First-principles data

Formula, System, Functional, Effective coordination of Ca atoms, Mean bond distance of Ca to its bonded neighbours [angstrom], Effective coordination of Hf atoms, Mean bond distance of Hf to its bonded neighbours [angstrom], Effective coordination of O atoms, Mean bond distance of O to its bonded neighbours [angstrom]
Ca-doped polar orthorhombic HfO2 (Pca2₁) with Ca on 3.12% of cation sites and charge-compensating vacancies on 1.56% of O sites, "(111) epitaxial film, -2% biaxial strain, alloy modeled by one Hf31CaO63 SQS", r2SCAN+rVV10, 5.9, 2.275, 6.7, 2.115, 3.4, 2.116